At the r2SCAN+U level, Mn2F5 (Cmcm, orthorhombic) shows a formation enthalpy of -2.8 eV per atom.
At the r2SCAN meta-GGA level, Ag2GaAlTe4 (I-4, tetragonal) shows a formation enthalpy of -0.4 eV per atom.
According to r2SCAN meta-GGA, WCr2Be4B4 (I4/mmm, tetragonal) (spin-restricted) has a formation enthalpy of -0.2 eV per atom.
According to r2SCAN+U, CuFe2O2F4 (P42nm, tetragonal) has a formation enthalpy of -2.0 eV per atom.
At the r2SCAN meta-GGA level, Zn5O4 (Pc, monoclinic) shows a formation enthalpy of -1.4 eV per atom.
At the r2SCAN+rVV10 level, HfZrSnO6 (P-31c, trigonal) shows a formation enthalpy of -3.1 eV per atom.
According to r2SCAN meta-GGA, Lu2RuO6 (P-1, triclinic) has a formation enthalpy of -2.6 eV per atom.
According to r2SCAN meta-GGA, PaNiAg4 (Cmcm, orthorhombic) has a formation enthalpy of -0.1 eV per atom.
According to r2SCAN meta-GGA, Fe3Co4 (C2/m, monoclinic) has a formation enthalpy of -0.1 eV per atom.
At the r2SCAN meta-GGA level, Fe5CoPt2 (R-3m, rhombohedral) shows a formation enthalpy of -0.2 eV per atom.
According to r2SCAN+rVV10, Sc(AsF6)F2 (C2/c, monoclinic) has a formation enthalpy of -3.1 eV per atom.
At the r2SCAN+rVV10 level, TiSeF8 (P-421c) shows a formation enthalpy of -2.7 eV per atom.
At the r2SCAN meta-GGA level, La2NbO4 (P4/mmm, tetragonal) shows a formation enthalpy of -3.2 eV per atom.
According to r2SCAN+U, MnRu2O6 (P-31m, trigonal) has a formation enthalpy of -1.4 eV per atom.
At the r2SCAN+rVV10 level, Y2TaTe5 (P-1, triclinic) shows a formation enthalpy of -1.1 eV per atom.
At the r2SCAN+rVV10 level, Ag2ZnSnS3 (P1) shows a formation enthalpy of -0.4 eV per atom.